Calculations on Zn3Mn9O16 (space group P-4m2) with r²SCAN yield a free energy of adsorption ΔG_ads of OH of 0.82 eV, a η_OER of 0.40 V, a reaction Gibbs energy ΔG of the OH-to-O step of 1.63 eV and a distance of the descriptor ΔG(*O) − ΔG(*OH) from 1.6 eV of 0.03 eV.

Calculations on Dy₂FeSbO₇ (space group Imma, orthorhombic) with r²SCAN+U yield a free energy of adsorption ΔG_ads of OH of 1.99 eV, a η_OER of 0.93 V and a reaction Gibbs energy ΔG of the OH-to-O step of 2.16 eV.

Calculations on bartelkeite (PbFeGe₃O₇(OH)₂·H₂O) with r²SCAN+U yield a free energy of adsorption ΔG_ads of OH of 0.20 eV, a η_OER of 1.09 V and a reaction Gibbs energy ΔG of the OH-to-O step of 2.32 eV.

Calculations on MgMo₂O₄ (space group Fd3̄m, cubic) with r²SCAN+U yield a free energy of adsorption ΔG_ads of OH of -1.56 eV, a η_OER of 2.21 V and a reaction Gibbs energy ΔG of the OH-to-O step of 0.05 eV.

With r²SCAN+U, we obtain for α-MnO₂ a free energy of adsorption ΔG_ads of OH of 1.13 eV, a η_OER of 1.02 V, a reaction Gibbs energy ΔG of the OH-to-O step of 2.25 eV and a distance of the descriptor ΔG(*O) − ΔG(*OH) from 1.6 eV of 0.65 eV.

Calculations on BaV₄O₉ (space group P2/c, monoclinic) with r²SCAN+U yield a free energy of adsorption ΔG_ads of OH of -0.29 eV, a η_OER of 1.39 V and a reaction Gibbs energy ΔG of the OH-to-O step of 0.62 eV.

Calculations on Ca2NiWO6 (space group P21/c) with r²SCAN+U yield a free energy of adsorption ΔG_ads of OH of 0.52 eV, a η_OER of 1.25 V, a reaction Gibbs energy ΔG of the OH-to-O step of 2.48 eV and a distance of the descriptor ΔG(*O) − ΔG(*OH) from 1.6 eV of 0.88 eV.

With r²SCAN+U, we obtain for Fe₂P₂O₇ (space group P2₁/c, monoclinic) a free energy of adsorption ΔG_ads of OH of 0.78 eV.